First-principles data

Ta2W2S7Te (P3m1) by HSE06+D3(BJ) → DOS within ~0.4 eV of EF 0.298 states/eV per atom
iron germanide FeGe2 (I4/mcm, tetragonal), Ru at the Ge position (RuGe), site fraction 1/16 by DFT (PBEsol) → substitution energy 1.15 eV